Calculated properties

| compound | space group | system | theory | remark | highest zone-center phonon frequency [cm-1] |
|---|---|---|---|---|---|
| PbGeTe4 | I422 | -0.5% biaxial strain in the (001) plane | PBEsol | without LO-TO splitting | 163 |
| Ca1 Ga2 S2 Se2 | Cccm | in the SrGa2S2Se2 lattice | r²SCAN | without LO-TO splitting | 370 |
| Al3 In1 Sb4 | P-43m | - | r²SCAN | without LO-TO splitting | 325 |
| Al1 Cl1 H1 | I4/mmm | - | PBEsol | without LO-TO splitting | 4139 |